DFT results

r2SCAN-D4/SMD//B3LYP-D4 with no outer waters and a literature proton hydration energy predicts that the aqueous equilibrium [BaCl(H2O)7]⁺ + H2O ⇌ [BaCl(OH)(H2O)7] + H⁺ (remark: the same calculation in ωB97M-V/SMD missed its lab check; the method's mean absolute error on like measurements is 4.0 log units) has an acid ionization constant (pK_a) at 25 °C of 15.1.
LC-ωPBE-D3(BJ)/SMD//B3LYP-D4 with no outer waters and a literature proton hydration energy predicts that the protolytic equilibrium [Al(C2H5O7P2)(H2O)4] ⇌ [Al(C2H5O7P2)(OH)(H2O)3]⁻ + H⁺ in aqueous medium (ligand, in any protonation state: 1-hydroxyethane-1,1-diphosphonate) (remark: the same calculation in ωB97M-V/SMD missed its lab check; the method's mean absolute error on like measurements is 4.1 log units) has an acid ionization constant (pK_a) at 25 °C of 5.7.